Q: What does rev-vdW-DF2 give for rhombohedral SrCaBr2Cl2 [R3m]?
A: The electron band mass is 0.33 m₀.

Task: estimate the B3LYP+D3(BJ) result for N replacing O (N_O) in rhombohedral ordered Mg0.5Zn0.5O [R-3m] (-1.5% biaxial strain in the (0001) plane (cubic {111}), 1 in 26 substituted).
Answer: theoretical largest energy gap near the Fermi level 3.534 eV, theoretical HOMO-LUMO energy gap ΔEHL 0.000 eV, net spin magnetization integrated over the cell 1 Bohr magnetons and maximum local spin moment 0.494 Bohr magnetons
In the lab, Mg0.5Zn0.5O (alloy) shows a band gap of 4.5 eV (film, metastable solid solution).

Task: estimate the MACE-MPA-0 (machine-learned potential) result for tetragonal Co2FeAl [P4/mmm].
Answer: average volume per atom 11.7 Å^3/atom

Q: What does PBE give for a neutral B vacancy in zinc-blende BP [F-43m] (54-atom cell) (remark: doubtful)?
A: The net spin magnetization integrated over the cell is 0.184 Bohr magnetons and the maximum local spin moment is 0.012 Bohr magnetons.